Calculated properties

Calculations on Cu4TiTe4 (I-42m, no. 121) with HISS yield a C33 of 78.43 GPa, a C44 of 29.97 GPa, a highest phonon frequency at q = 0 for the cell used in the calculation of 290.4 cm-1, a Poisson's ratio νH in the Hill approximation of 0.274, a longitudinal wave velocity of the polycrystalline aggregate of 3.687 km/s and a polycrystalline transverse sound velocity of 2.056 km/s.
With PBEsol, we obtain for RuPt3 (P4/mmm, no. 123) a C33 of 421.8 GPa, a C44 of 131.4 GPa, a Poisson's ratio νH in the Hill approximation of 0.325, a longitudinal wave velocity of the polycrystalline aggregate of 4.858 km/s, a polycrystalline transverse sound velocity of 2.474 km/s and a ΘD (elastic) of 337.8 K.
Calculations on CaRhN (P42/mmc) with HISS yield a C33 of 90.63 GPa, a C44 of 39.68 GPa, a Poisson's ratio νH in the Hill approximation of 0.284, a longitudinal wave velocity of the polycrystalline aggregate of 5.957 km/s, a polycrystalline transverse sound velocity of 3.270 km/s and a ΘD (elastic) of 428.8 K.
Calculations on BaSrCa2Zn (P4/mmm, no. 123) with PBEsol yield a C33 of 32.05 GPa, a C44 of 7.33 GPa, a Drude plasma energy ħω_p averaged over directions of 2.554 eV, a basal-plane Drude plasma energy ħω_p of 2.549 eV, an ωp ∥ c of 2.565 eV and an orientationally averaged ρλ figure of merit of 21.17 10⁻¹⁶ Ω m².
With N12, we obtain for SrCaBi2O6 (R3, no. 146) a C33 of 105.9 GPa, a C44 of 47.73 GPa, a highest phonon frequency at q = 0 for the cell used in the calculation of 582.4 cm-1, a mixing energy relative to CaBiO3 and SrBiO3 in the R3 structure of -14.25 meV atom⁻¹, a Poisson's ratio νH in the Hill approximation of 0.288 and a longitudinal wave velocity of the polycrystalline aggregate of 4.558 km/s.
Calculations on Sn3TeSe5 (P3m1) with rVV10 yield a C33 of 32.28 GPa, a C44 of 8.03 GPa and a Poisson's ratio νH in the Hill approximation of 0.324.
Calculations on BaGaAlSe4 (P4/nbm, no. 125) with PBEsol yield a C33 of 79.04 GPa, a C44 of 15.59 GPa, a highest phonon frequency at q = 0 for the cell used in the calculation of 388.4 cm-1, a Poisson's ratio νH in the Hill approximation of 0.268, a longitudinal wave velocity of the polycrystalline aggregate of 3.359 km/s and a polycrystalline transverse sound velocity of 1.891 km/s.
Calculations on TiV2C2 (R-3m, no. 166) with PBEsol yield a C33 of 469.6 GPa, a C44 of 113.6 GPa, a Drude plasma energy ħω_p averaged over directions of 2.869 eV, a basal-plane Drude plasma energy ħω_p of 2.949 eV, an ωp ∥ c of 2.702 eV and an orientationally averaged ρλ figure of merit of 21.20 10⁻¹⁶ Ω m².
With PBEsol, we obtain for TaSi3C4 (P3m1, no. 156) a C33 of 492.2 GPa, a C44 of 67.86 GPa, a Poisson's ratio νH in the Hill approximation of 0.269, a longitudinal wave velocity of the polycrystalline aggregate of 8.023 km/s, a polycrystalline transverse sound velocity of 4.513 km/s and a ΘD (elastic) of 667.5 K.
With PBEsol, we obtain for MgTi2Rh3 (P4/mmm, no. 123) a C33 of 237.4 GPa, a C44 of 74.19 GPa, a Drude plasma energy ħω_p averaged over directions of 3.426 eV, a basal-plane Drude plasma energy ħω_p of 3.961 eV, an ωp ∥ c of 1.959 eV and an orientationally averaged ρλ figure of merit of 15.04 10⁻¹⁶ Ω m².
Calculations on LuCuGe (P63mc) with HSE06 yield a C33 of 133.2 GPa, a C44 of 79.71 GPa, a Poisson's ratio νH in the Hill approximation of 0.217, a longitudinal wave velocity of the polycrystalline aggregate of 4.433 km/s, a polycrystalline transverse sound velocity of 2.666 km/s and a ΘD (elastic) of 334.6 K.
Calculations on GaB2NAs2 (P3m1) with r²SCAN yield a C33 of 357.8 GPa, a C44 of 94.33 GPa, a Poisson's ratio νH in the Hill approximation of 0.182, a longitudinal wave velocity of the polycrystalline aggregate of 7.498 km/s, a polycrystalline transverse sound velocity of 4.674 km/s and a ΘD (elastic) of 649.9 K.